When Co5S4Br2 (Pm) is calculated with r2SCAN+rVV10, the density is 4.42 g/cm³, the energy above competing phases is 91 meV/atom, the cohesive energy is 4.10 eV/atom and the states at Fermi level is 0.26 per eV per atom.

We ran r2SCAN meta-GGA on Hf2NiAl3 (R-3m) and found that its density is 8.54 g/cm³ and its cohesive energy is 5.27 eV/atom.

When MnSe (P-43m) is calculated with r2SCAN meta-GGA, the density is 3.95 g/cm³ and the cohesive energy is 3.61 eV/atom. In experiments on MnSe (Fm-3m), the density is 5.45 g/cm³. In experiments on MnSe (α, Fm-3m), the cohesive energy is 697.5 kJ/mol (298 K, mass spectrometry).

We ran r2SCAN+U on V2Cd2O7 (P-31m) and found that its density is 3.99 g/cm³.